{"formula": "In2Al5P2As5", "sg": "R3m", "case": "sulfur atom occupying a phosphorus lattice site (next to 1 Al and 3 In), 25% S", "xc": "r²SCAN+D4", "computed gap between the highest occupied and lowest unoccupied levels [eV]": 0.000}
{"formula": "Cu2ZnSnS4", "sg": "I-4", "case": "rhodium atom occupying a tin lattice site, 1 in 4", "xc": "r²SCAN+rVV10", "computed gap between the highest occupied and lowest unoccupied levels [eV]": 0.000}